First-principles data

Formula  Symmetry  Theory  Result
orthorhombic Ca₂Ir₄PtB₄  Fmmm  r2SCAN  mean atoms-in-molecules (AIM) charge on Ca 1.44 e; mean atoms-in-molecules (AIM) charge on Ir -0.61 e; mean atoms-in-molecules (AIM) charge on Pt -0.81 e; mean atoms-in-molecules (AIM) charge on B 0.09 e
orthorhombic Fe₂ZrO₅  Cmcm  r2SCAN+U  V/N 12.4 Å^3/atom
orthorhombic BiGa(SeO₃)₃  P2₁2₁2₁  r2SCAN shifted to the HSE06 gap  n (E ∥ a, λ = 589 nm) 1.98; refractive index nb at 589 nm 2.01; refractive index at 589 nm for light polarized along c 1.98
monoclinic PbHf₃O₈  P2  r2SCAN  hole eff. mass (b direction) 3.4 m_e; effective mass of holes at 2° to the bc-plane normal 3.9 m_e; hole effective mass at 2 degrees from the crystallographic c direction 6.3 m_e